First-principles data

Task: estimate the ωB97M-V//r²SCAN+rVV10 result for CO/Si(100)-(2×1)-F (one F bonded to each dimer atom) (0.85 intact molecules per nm²) (remark: not checked against measurements; at best metastable, as a reacted form is lower in r2SCAN+rVV10).
Answer: E_ads (negative for stable adsorption) -0.27 eV

Q: What does LAK on r²SCAN geometries give for an O atom (bonded to 1 In and 3 Zn at 1.94 to 2.16 Å) in amorphous InGaZnO4 (cooled at 270 K/ps) (defect-free, quenched sample 8) (remark: such values missed their lab check; a learned potential made the glass)?
A: The ¹⁷O quadrupolar coupling constant C_Q is 3.14 MHz.

Task: estimate the ωB97M-V/SMD//B3LYP-D4 with no outer waters result for the aqueous half-reaction [Cr(OH)(H2O)5]²⁺ + H⁺ + e⁻ ⇌ [Cr(H2O)6]²⁺ (remark: this method missed its lab check; the method's mean absolute error on like measurements is 0.49 V).
Answer: standard redox potential (vs. SHE) 0.22 V

Q: What does DFT (LDA) give for Ce-doped polar orthorhombic Hf0.5Zr0.5O2 (Pca2₁) with Ce on 6.25% of cation sites (unstressed, one Hf15Zr15Ce2O64 special quasi-random structure, single-domain, long axis labelled 1, positive 3 along the polarization relative to the fluorite parent phase) (remark: not checked against measurements)?
A: The piezoelectric coefficient d33 is -3.4 pm/V, the piezoelectric coefficient d31 is -0.8 pm/V, the piezoelectric coefficient d32 is -2.3 pm/V, the piezoelectric coefficient d15 is -1.3 pm/V, the piezoelectric coefficient d24 is 8.5 pm/V and the d33,f of a substrate-clamped film along the c axis is -4.54 pm/V.

Task: estimate the hybrid DFT (HSE06) result for interstitial O in amorphous In-Ga-Zn-O with an In:Ga:Zn atomic ratio of 1:1:2 (site forming a peroxide in charge state 0, one O bonded to two Ga (1.89 and 1.97 Å), the other to Zn (2.10 Å) and In (2.14 Å)) (remark: a learned potential made the glass; not checked against measurements, and a related check on crystals missed; the RPA puts such levels lower in energy; one site in one model; includes a lasting rearrangement of the glass).
Answer: trap depth E_c − E_t (0/2−) 1.10 eV

Task: estimate the DFT (r2SCAN) result for an O atom (bonded to 2 In and 1 Ga; 2.62 Å from the defect) at an O vacancy holding one H (charge -1; as H on metal; the missing O was bonded to 1 In, 2 Ga and 1 Zn; nearest metals Ga at 1.8 Å, In at 2.0 Å, In at 2.2 Å, Zn at 2.5 Å and In at 3.2 Å) in a-InGaZnO (In:Ga:Zn = 1:2:1) (remark: not checked against measurements; a learned potential made the glass; the structure isn't a minimum in HSE06; metals trap two of the electrons, and in HSE06 such forms are almost never as stable as charge +1; without the cell's charged background, about 0.2 eV higher per unit of positive charge; with the core hole its sign may differ).
Answer: O 1s binding energy shift without final-state effects, relative to the O average in the defect-free film -0.54 eV and change in the atom's initial-state O 1s binding energy on introducing the defect -0.21 eV

Q: What does DFT (r2SCAN) give for AlN in the rock-salt (B1) structure with O replacing 12.5% of the anions and 4.17% of the cation sites left vacant for charge compensation (no applied stress or strain, modeled with an Al46N42O6 cell) (remark: not checked against measurements)?
A: The a-axis lattice constant is 4.030 Å.

Q: What does PBE0-D3(BJ)//ωB97X-D3(BJ) give for the gas-phase abstraction Ru(EtCp)(dmpd) + CH3 → Ru(CH3C(CH2)CHC(CH2)CH2)(EtCp) + CH4 (dmpd: 2,4-dimethylpentadienyl) (remark: the same calculation in ωB97M-V missed its lab check on transition metals' reaction enthalpies)?
A: The heat of reaction ΔH at 298 K is -39.5 kJ mol⁻¹.

Q: What does B3LYP-D4/C-PCM give for the second transition state in the aqueous cleavage of the Si-N bond of Si(OH)2-NH in the ring Si(OH)2NH(SiH2NH)2 (a cluster model of silicon nitride) by F⁻ (3 further explicit waters, etchant at 1 mol/L, associative path; at this point: H transfer)?
A: The distance between the central Si and the leaving N is 1.929 Å and the magnitude of the imaginary vibrational frequency is 1031 cm^-1.

Q: What does r²SCAN+rVV10 on rev-vdW-DF2 geometries give for an ordered monolayer of the thiol C11H24S (R-SH → RS* + ½ H2, R = undecyl) on pristine TiN(100) (remark: not checked against measurements; a small difference, which magnifies errors)?
A: The differential reaction energy per molecule from 3.20 to 3.74 molecules/nm² (negative = favorable) is -2.4 eV and the differential reaction energy per molecule from 3.74 to 4.48 molecules/nm² (negative = favorable) is -2.4 eV.

Task: estimate the CCSD(T)//ωB97X-D3(BJ) result for the gas-phase dissociative ionization e⁻ + Ga(MeCp) → Ga⁺ + MeCp + 2 e⁻ (remark: not checked against measurements).
Answer: thermochemical threshold at 0 K 9.56 eV

Q: What does vdW-DF2 give for adsorbed F2 on bare Ir(111) (coverage 0.98 per nm², reacted: split into 2 × F (on Ir), 1 F-F bond opened)?
A: The shortest adsorbate–surface F–Ir distance is 1.99 Å.

Q: What does r²SCAN+rVV10 give for W_4 cluster on the clean distorted cubic TaN(100) surface (best structure from the search, no reaction with the substrate) (remark: this method missed its lab check; rests on an intact structure that is metastable against reacting with the surface; the program warned about an electronic state; the slab's magnetism may be an artefact; a soft, vacancy-free slab, unlike the real crystal)?
A: The island binding energy per atom with respect to well-separated adatoms (> 0 if bound) is 1.79 eV, the reaction energy for cluster(N) → cluster(N−1) + isolated adatom, all adsorbed is 3.12 eV, the ΔE per atom relative to bulk metal is 2.36 eV, the energy released per atom on forming the adsorbed cluster from free gas-phase atoms (positive if exothermic) is 5.99 eV and the fragmentation energy into adsorbed clusters of 2 and 2 atoms is 3.22 eV.

Q: What does ωB97M-V/SMD//B3LYP-D4 give for the third transition state in the aqueous cleavage of the Hf-O bond of Hf(OH)3-OTi(OH)3 (a cluster model of doped or mixed HfO2) by HF (3 further explicit waters, etchant at 1 mol/L, a path on which the metal first binds the new group; at this point: Hf-O breaks)?
A: The Hf(central)–O(leaving) Wiberg index is 0.05, the intrinsic atomic orbital (IAO) charge on the Hf center is 1.84 e and the IAO atomic charge on the departing O atom is -0.77 e.

Q: What does hybrid DFT (HSE06) give for Ni on Hf's site in monoclinic HfO2 (P21/c) (in its lowest form at each charge) (remark: the supercell may bias an open shell's anisotropy; not checked against measurements)?
A: The ∂E^f/∂ε_biax, (001) plane, tensile ε > 0, q = -2, E_F = VBM is -47 meV/% and the slope of defect formation energy vs. tensile strain, uniaxial stress along [100], charge -2, Fermi level at the valence band edge is -86 meV/%.

Q: What does DFT (r2SCAN) give for an O vacancy holding one H in amorphous In-Ga oxide (In:Ga = 2:1) (charge -1, H coordinated by 2 In (1.79 Å, 2.02 Å), nearest-neighbour O of H at 2.83 Å) (remark: a learned potential made the glass; this method's wavenumbers just missed their lab check)?
A: The highest harmonic vibrational frequency of H is 1566 cm^-1 and the net Bader charge of H is -0.42 e.